Simulation summary

| Compound | Symmetry | Method | Result |
|---|---|---|---|
| AuNaRb3ICl2 | Pm | HSE06 | cell length a 8.234 angstrom; cell parameter along the b axis 4.716 angstrom; unit-cell parameter c 8.395 angstrom; ρ 3.647 g cm⁻³; nearest-neighbor distance averaged over all atoms 3.226 angstrom; interaxial angle β in the conventional cell 109.7 degrees |
| HgCd2MgO4 | Cmmm | HSE06 | calculated E_g 0.81 eV |